Task: estimate the r2SCAN result for TaV2C (Cmcm).
Answer: density of states N(E) averaged over approximately E_F ± 0.2 eV 0.383 states/eV per atom

Q: What does vdW-DF-C09 give for Li2Al (Cmmm)?
A: The density of states N(E) averaged over approximately E_F ± 0.2 eV is 0.287 states/eV per atom.